DFT results

| crystal | symmetry | system | method | remark | result |
|---|---|---|---|---|---|
| gas-phase abstraction pathway from SiH(CH3)3 + H to Si(CH3)3 + H2 | - | - | PBE0-D3(BJ)//ωB97X-D3(BJ) | the same calculation in ωB97M-V missed its lab check on activation energies; a lower saddle may exist | activation enthalpy at 298 K (from separated reactants, doublet path) -4.2 kJ/mol |
| an N vacancy near the interface of pseudomorphic Al0.25Ga0.75N on GaN(0001) | - | 0.9 Å into the GaN from interface 2, the N face, (000-1), of GaN against Al0.25Ga0.75N, at a site bonded to 1 Al + 3 Ga | HSE | one site in one model | net spin moment (charge state +1) 0.00 μB; shortest distance across the vacancy, Ga-Ga (charge state +1) 3.17 Å |
| gas-phase reaction GeCl3I → GeCl2I + Cl | - | - | ωB97M(2)//PBE0-D3(BJ) | - | bond dissociation enthalpy at 298 K 363.7 kJ/mol |
| (111)-oriented silicon in which every top surface atom carries one H atom | - | etch step (*Si)SiH2Cl → *SiCl + SiH2(g) (SiH2 leaving), 1.15 nm² surface cell | r2SCAN+rVV10 | the saddle covers only part of the step; the saddle may be that of another motion | zero-point correction to the activation barrier -0.08 eV |
| α-As2Se3 | - | Na at an interstitial site (Na_{i}) | DD-RSH-CAM | the carriers may be the host's own; a lower state may be missing; a further charge may be stable; this method missed its lab check | only stable charge 1 e |
| gaseous SnCl3(OH) | - | name: trichloro(hydroxo)tin | ωB97X-D3(BJ) | - | zero-point energy 0.462 eV; lowest harmonic wavenumber 78 cm-1; highest harmonic wavenumber 3880 cm-1 |
| the first intermediate in the aqueous cleavage of the Si-O bond of Si-OH at a corner of the cage Si4O6, whose other corners bear H (a cluster model of SiO2) by H3PO4 | - | 3 further explicit waters, etchant at 1 mol/L, associative path; at this point: adduct | ωB97M-V/SMD//B3LYP-D4 | - | Si-O Wiberg bond order (bond to the leaving group) 0.72; intrinsic atomic orbital charge on the central Si 1.87 e; intrinsic atomic orbital charge on the leaving O -0.85 e |
| a free-standing (001) film of 6 cation layers cut from θ (C2/m) Al2O3 | - | indexed on a 11.8 × 2.9 × 5.6 Å cell, 2×1 cell, with 1 × (O replaced by 2 F) on each face per 34 Å² cell | r2SCAN+rVV10 | not checked against measurements | change from the bulk in the spacing between cation layers 1 and 2 (counted from the surface, mean of both faces) 0.5 %; change from the bulk in the spacing between cation layers 2 and 3 (counted from the surface, mean of both faces) 0.1 %; change from the bulk in the spacing between cation layers 3 and 4 (counted from the surface, mean of both faces) 0.1 % |
| the Σ13 (31-40)[0001] symmetric tilt grain boundary in hcp Hf | - | - | r²SCAN | may depend on the cell's size; the boundary is a wide layer | radius of the largest interstitial hole, to the nearest nucleus 2.23 Å |
| the reaction NH2N* → NH2* + N* on Mo(111) | - | - | harmonic transition-state theory on rev-vdW-DF2 | this method missed its lab check on barriers | log10 of the forward rate constant in s⁻¹ (200 °C) 10.7; log10 of the forward rate constant in s⁻¹ (300 °C) 11.2; log10 of the forward rate constant in s⁻¹ (400 °C) 11.5 |
| Lu2AlSi2 | Immm | r2SCAN structure, axes a < b < c | r²SCAN | - | ballistic conductance per area (across the (111) plane) 0.524 ×10¹⁵ S/m² |
| amorphous phase of In-Ga-Zn-O with 1:3:6 cation stoichiometry | - | O atom (bonded to 1 In and 2 Ga at 1.83 to 2.13 Å), non-defective cell, melt-quench realization 2 | r2SCAN with semicore states | such values missed their lab check; a learned potential made the glass | quadrupole coupling C_Q of ¹⁷O 4.60 MHz |
| amorphous phase of In-Ga-Zn-O with 2:2:1 cation stoichiometry | - | O atom (bonded to 3 In and 1 Ga; 3.55 Å from the defect) at interstitial H (charge +1; as a hydroxyl; nearest metals Ga at 2.3 Å, Ga at 2.3 Å, Zn at 2.4 Å, Zn at 2.5 Å and In at 2.6 Å) | r²SCAN | such values missed their lab check; a learned potential made the glass; includes a lasting rearrangement of the glass | quadrupole coupling C_Q of ¹⁷O 2.68 MHz; field-gradient asymmetry η 0.56 |
| Ga2O3 with an amorphous structure | - | Ga atom (bonded to 5 O at 1.90 to 1.97 Å) (the higher in coupling of 2 such), non-defective cell, melt-quench realization 2 | HSE06 on r2SCAN geometries | such values missed their lab check; a learned potential made the glass | quadrupole coupling C_Q of ⁷¹Ga 17.7 MHz |
| amorphous InGaZnO4 surface at a coverage of 6.9 OH per nm² | - | surface O atom (bonded to H and Ga, and to W of the adsorbate; donating an H bond to O; 1.4 Å below the adsorbate-free surface's top heavy atom) beside the adsorbed product of the step O-WF5* + H2O → O-WF4(OH)* + HF (earlier: WF6 binds at O-H and loses F as HF), areal coverage of 0.86 per square nanometer | r2SCAN on r2SCAN+rVV10 geometries | one small patch, and a learned potential made the glass; the surface is metastable, as it has a lower form; the product may have lower forms | Bader charge of O (ground state) -1.22 e; Bader charge of O (with the core hole, counting its charge) -0.82 e |
| the gas-phase dissociation SeOF3 → SeF3 + O | - | - | r2SCAN-D4//ωB97X-D3(BJ) | not checked against measurements | bond dissociation energy at 0 K 2.91 eV |
| atomic Si adsorbed on Si-terminated MnP-type RhSi(011) (axes b < a < c) | - | - | RPBE//rev-vdW-DF2 | the same calculation in rev-vdW-DF2 missed its lab check | formation energy (against SiH4(g) and H2(g)) -0.36 eV |
| the gas-phase dissociation SbO2Cl → SbOCl + O | - | - | ωB97M-V//ωB97X-D3(BJ) | not checked against measurements | bond dissociation energy at 0 K 2.04 eV |
| amorphous SiO2 with 4.1 OH per nm² | - | reaction O-H* + SiMe3(NEt2) → O-SiMe3* + HNEt2 (first ligand exchange), 1.45 nm² cell | r2SCAN+rVV10 | this method missed its lab check on barriers; a higher saddle may lie on the way; one patch of a glass that a learned potential made; the reference surface relaxed to a lower form; the saddle covers only a later part of the step | activation barrier (from the start of the path) 0.61 eV; transition-state energy (relative to the separated reactants) -0.66 eV; reverse barrier (from the adsorbed products) 0.91 eV; overall barrier (largest rise from any state to a later one, desorption included) 0.61 eV |
| hydroxyl-terminated monoclinic HfO2(-111) with 2.3 terminal and 2.3 bridged OH per nm² | - | gain peak (mostly the antisymmetric C-H stretch of CH3 bonded to C) in the infrared difference spectrum (after less before, reacting groups only, field normal to the surface, 20 cm-1 line width) of the step O-H* + ZnEt2 → O-ZnEt* + C2H6, cell area 1.3 nm² | r2SCAN+rVV10 | such values missed their lab check in r2SCAN+rVV10; the product may have lower forms | harmonic wavenumber 3037 cm-1 |
| loss of NiPr2 from AlH2(NiPr2) to give AlH2 in the gas phase | - | - | B2GP-PLYP-D3(BJ)//ωB97X-D3(BJ) | not checked against measurements | bond dissociation energy at 0 K 4.00 eV |
| w-Al0.67Sc0.33N:La with La at 16.7% of cation sites | - | (0001) film, biaxial strain ε = -1%, one Al24Sc16La8N48 quasirandom cell, no domain walls | LDA | the same calculation in r2SCAN+rVV10 missed its lab check | piezoelectric constant d33,f of a clamped film (along its normal) 10.93 pm/V |
| CH3F on the mixed aluminum/rhodium-terminated RhAl (110) surface | - | - | optB88-vdW//rev-vdW-DF2 | the same calculation in rev-vdW-DF2 missed its lab check on binding energies | harmonic free energy of adsorption at 10 Pa (200 °C) 0.72 eV; harmonic free energy of adsorption at 10 Pa (300 °C) 0.92 eV; harmonic free energy of adsorption at 10 Pa (400 °C) 1.11 eV |
| substitutional Mg on an In site with added H near the amorphous HfO2/amorphous In3GaZn2O8 interface | - | distance from interface 1 into the amorphous In3GaZn2O8: 3.2 Å | TASK | one site in one model; one charge is only metastable; the glass itself may hold the carrier; the same calculation in HSE06 missed its lab check | transition level above valence band of amorphous In3GaZn2O8 (+2/0) -0.28 eV |
| Al3Li | Pm-3m | jump of one host Li atom into a neighboring Li vacancy, 4 Å jump with fractional vector 1, 0, 0 | r²SCAN | not checked against measurements | energy barrier 2.25 eV |
| gas-phase reaction SeH(SH) → Se + H2S | - | - | PBE0-D3(BJ) | not checked against measurements; the saddle lies below the separated products; the products need a change of spin | activation enthalpy at 298 K (one step) 154.8 kJ/mol; activation entropy at 298 K and 1 bar (one step) -3 J/(mol K) |
| AlMeCl2 adsorbed on bare TiN(100) | - | coverage 0.86 per nm², intact | vdW-DF2 | the same calculation in r2SCAN+rVV10 missed its lab check; counts from the monomer, though the vapour can be largely dimers | adsorption energy (negative if bound) -1.99 eV |
| C vacancy near the interface of SiO2 on 4H-SiC(11-20) | - | 4H-SiC side of interface 2, depth 5.3 Å, site with 4 Si neighbors | HSE | one site in one model | net spin moment (charge state -2) 0.00 μB; shortest distance across the vacancy, Si-Si (charge state -2) 2.45 Å |
| gas-phase dissociative electron attachment e⁻ + Ni(CO)3(PMe3) → Ni(CO)2(PMe3)⁻ + CO | - | - | ωB97M-V//ωB97X-D3(BJ) | not checked against measurements; the double hybrid and the other functionals disagree | thermochemical threshold energy at 0 K 0.85 eV |
| dissociation of Mo((CH3)3CNH)(NH2)* into Mo(NH2)* and (CH3)3CNH* on Mo/N-terminated β-Mo2N(001) | - | - | harmonic transition-state theory on rev-vdW-DF2 | this method missed its lab check on barriers | log10 of the backward rate constant in s⁻¹ (300 °C, per site at unit coverages) 11.3 |
| bare Cu(111) slab | - | C atom (bonded to H and 2 N; C-N 1.33 to 1.35 Å) of intact adsorbed 1,2,4-triazole, areal coverage of 1.14 per square nanometer | RPBE ΔSCF on r2SCAN+rVV10 geometries | not checked against measurements | core-level C 1s binding-energy shift (relative to C bonded to H and 2 N in gaseous triazole, 1.32 and 1.36 Å from its heavy neighbours, after adding the adsorbate-free surface's work function) -1.37 eV |
| MgCu2-type Al2Lu | - | - | r2SCAN + spin-orbit coupling | not checked against measurements | squared Drude plasma energy 18.5 eV² |